First-principles data

Within ωB97M-V//PBE0-D3(BJ), the gas-phase reaction CrO2(NH2)2 → CrO2(NH2) + NH2 (remark: not checked against measurements; unsure, as CCSD(T) disagrees) is found to have a bond dissociation enthalpy at 298 K of 242.7 kJ/mol, a Gibbs energy of reaction at 298 K and 1 bar of 195 kJ/mol, a Gibbs energy of reaction at 500 K and 1 bar of 163 kJ/mol and a Gibbs energy of reaction at 700 K and 1 bar of 132 kJ/mol.

the gas-phase reaction RuCp(dmpd) → RuCp + dmpd (dmpd: 2,4-dimethylpentadienyl) was studied in PBE0-D3(BJ) (remark: not checked against measurements), where its bond dissociation enthalpy at 298 K equals 496.5 kJ/mol and its reaction entropy at 298 K and 1 bar equals 221 J/(mol K).

the gas-phase reaction TaF4(OtBu) → TaF4 + OtBu was studied in r²SCAN-D4//PBE0-D3(BJ) (remark: not checked against measurements), where its bond dissociation enthalpy at 298 K equals 444.9 kJ/mol.

the gas-phase reaction GaH2(nPr) → GaH2 + nPr was studied in PBE0-D3(BJ) (remark: not checked against measurements), where its bond dissociation enthalpy at 298 K equals 288.2 kJ/mol and its reaction entropy at 298 K and 1 bar equals 167 J/(mol K).

Within r²SCAN-D4//PBE0-D3(BJ), the gas-phase reaction SnH2(C2H4) → SnH2 + C2H4 (remark: not checked against measurements) is found to have a bond dissociation enthalpy at 298 K of 70.6 kJ/mol.

the gas-phase reaction Ir(thd)(CO)2 → Ir(CO)2 + thd (thd: 2,2,6,6-tetramethyl-3,5-heptanedionato) was studied in r²SCAN-D4//PBE0-D3(BJ) (remark: not checked against measurements; spin-orbit coupling is treated only roughly), where its bond dissociation enthalpy at 298 K equals 456.7 kJ/mol.

the gas-phase reaction Ta(OH)4 → Ta(OH)3 + OH was studied in PBE0-D3(BJ) (remark: not checked against measurements), where its bond dissociation enthalpy at 298 K equals 433.0 kJ/mol and its reaction entropy at 298 K and 1 bar equals 144 J/(mol K).

the gas-phase reaction BiH2 → BiH + H was studied in ωB97M-V//PBE0-D3(BJ) (remark: not checked against measurements; spin-orbit coupling is treated only roughly), where its bond dissociation enthalpy at 298 K equals 205.5 kJ/mol, its Gibbs energy of reaction at 298 K and 1 bar equals 180 kJ/mol, its Gibbs energy of reaction at 500 K and 1 bar equals 161 kJ/mol and its Gibbs energy of reaction at 700 K and 1 bar equals 143 kJ/mol.

the gas-phase reaction ZnH(OtBu) → Zn(OtBu) + H was studied in ωB97M-V//PBE0-D3(BJ), where its bond dissociation enthalpy at 298 K equals 343.1 kJ/mol, its Gibbs energy of reaction at 298 K and 1 bar equals 309 kJ/mol, its Gibbs energy of reaction at 500 K and 1 bar equals 286 kJ/mol and its Gibbs energy of reaction at 700 K and 1 bar equals 262 kJ/mol.

Within CCSD(T)//PBE0-D3(BJ), the gas-phase reaction Al(SH)3 → Al(SH)2 + SH (remark: not checked against measurements) is found to have a bond dissociation enthalpy at 298 K of 384.7 kJ/mol.

the gas-phase reaction Zr(CH2Ph)Cl3 → ZrCl3 + CH2Ph was studied in r²SCAN-D4//PBE0-D3(BJ) (remark: not checked against measurements), where its bond dissociation enthalpy at 298 K equals 245.5 kJ/mol.

the gas-phase reaction InEtCl2 → InCl2 + Et was studied in ωB97M-V//PBE0-D3(BJ) (remark: not checked against measurements), where its bond dissociation enthalpy at 298 K equals 245.8 kJ/mol, its Gibbs energy of reaction at 298 K and 1 bar equals 193 kJ/mol, its Gibbs energy of reaction at 500 K and 1 bar equals 155 kJ/mol and its Gibbs energy of reaction at 700 K and 1 bar equals 118 kJ/mol.